Computed values

formula  symmetry  functional  largest lasting moment of a d shell in the paramagnet [μB]  largest instantaneous moment of a d shell [μB]  mass enhancement of the quasiparticles
tetragonal Ru₂VZr  P4/mmm, tetragonal  PBEsol+DMFT  0.737  2.010  1.515
tetragonal ZnRuBa₂N  P4/mmm, tetragonal  PBEsol+DMFT  0.045  1.457  1.072
orthorhombic GaRuMg  Cmcm, orthorhombic  PBEsol+DMFT  0.094  1.378  1.137
orthorhombic AlHfNb  Imma, orthorhombic  PBEsol+DMFT  0.170  1.782  1.093